Calculated properties

Q: What does PBE give for willemite-II trisilicon tetranitride?
A: The calculated band gap is 4.11 eV.
Measurements on Si3N4 (amorphous) find a band gap of 4.8 eV (photoelectron spectroscopy).

Task: estimate the PET-OMat-S (machine-learned potential) result for Al1 Cu1 N2 Rb1 (space group P-4m2, #115) (+1.5% (001) biaxial strain).
Answer: energy relative to the unstrained cell 3.412 meV/atom and mean in-plane stress, positive in tension 2.012 GPa

Task: estimate the PBEsol result for B1 Ge1 Li1 O4 (space group I-4, #82) (shear strain of +4.5% between the [110] and [001] directions).
Answer: energy relative to the unstrained cell 4.518 meV/atom and shear stress 3.165 GPa

Task: estimate the PBE+D3(BJ) result for NbPtS4 (space group P2/m).
Answer: density of states within about 0.2 eV of the Fermi level 0.613 states/eV per atom